Crystal, Space group, Method, Remark, Result
In2Mg15Ba2, R-3m, DFT (r2SCAN), -, quadrupole coupling size (In) 46.2 MHz; highest NQR line (In) 7.70 MHz
FrTlH, R-3m, r²SCAN+rVV10, -, quadrupole coupling size (H) 0.023 MHz; highest NQR line (H) 0.017 MHz
Co2Sr2Ge2C, C2/m, DFT (r2SCAN), -, energy of formation -0.32 eV/atom
Fe2Ge3, R-3c, DFT (r2SCAN), -, reflectance (450 nm) 54 %; reflectance (550 nm) 53 %; reflectance (633 nm) 53 %; reflectance (650 nm) 52 %
Ga5NiZr, P4/mmm, DFT (r2SCAN), -, bulk modulus 111 GPa
Pr2Mn2O3Se2, I4/mmm, DFT (r2SCAN), 4f levels left out, energy above hull 0.0 meV/atom; density 6.21 g/cm³; net moment without 4f moments 0.00 μB per formula unit
FeNaS2, C2/m, r²SCAN+rVV10 shifted to the HSE06 gap, -, refractive index at 589 nm (nearly perpendicular to the ab plane) 2.41; refractive index at 589 nm (at 4° from a) 2.61; refractive index at 589 nm (along b) 2.86
K2FeSe2, Ibam, r²SCAN+rVV10, -, electron mass (along c) 1.0 m_e; electron mass (along a) 15 m_e
SrFe3P4O14, P21/c, r²SCAN+U, -, "electrons per atom (filled shells, Fe 3d) 6.2; band centre from the valence band top (filled shells, Fe 3d) -3.30 eV; electrons per atom (filled shells, P 3p) 1.1; band centre from the valence band top (filled shells, P 3p) -7.18 eV; electrons per atom (filled shells, O 2p) 5.1; band centre from the valence band top (filled shells, O 2p) -4.85 eV"
GaPt2Ca5, I4/mcm, DFT (r2SCAN), -, nearest neighbours (Pt–Pt) 2.75 Å; nearest neighbours (Ca–Pt) 2.96 Å; nearest neighbours (Ca–Ga) 3.28 Å
UHg2CsI6, R-3, r²SCAN+U, -, energy of formation -0.85 eV/atom
ZnNi2Mg, I4/mmm, DFT (r2SCAN), -, interband ε2 (0.5 eV) 29; interband ε2 (0.75 eV) 28; interband ε2 (1 eV) 26; interband ε2 (1.25 eV) 23; interband ε2 (1.5 eV) 20; interband ε2 (2 eV) 13
Pd8Te, I4/mmm, DFT (r2SCAN), -, volume 15.6 Å³/atom
Sc2HoRb3Te6, C2/m, r²SCAN+rVV10, -, mean electron mass 0.64 m_e
MgCaPBr, R-3m, r²SCAN+rVV10, -, mean electron mass 0.48 m_e
Ga2Zn2Ag7, Imm2, DFT (r2SCAN), -, energy of formation 0.02 eV/atom